Formula; Symmetry; Functional; V/N [Å^3/atom]
monoclinic IrNi₃Si₄; Cc; PET-OMat-S (machine-learned potential); 13